DFT results

Task: estimate the r²SCAN result for a Zn atom (bonded to 4 O; 3.76 Å from the defect) at an O vacancy holding one H (charge +1; as H on metal; the missing O was bonded to 1 Ga and 3 Zn; nearest metals Ga at 1.9 Å, Zn at 2.1 Å, Zn at 2.7 Å, Zn at 3.3 Å and Zn at 3.4 Å) in amorphous InGaZnO4 of low density (5.53 g/cm³) (remark: not checked against measurements; a learned potential made the glass; without the cell's charged background, about 0.2 eV higher per unit of positive charge; with the core hole its sign may differ).
Answer: initial-state Zn 1s core-level shift (CLS) from the mean Zn binding energy in the defect-free film -0.27 eV and Zn 1s binding energy shift in the initial-state approximation, relative to the same atom without the defect -0.03 eV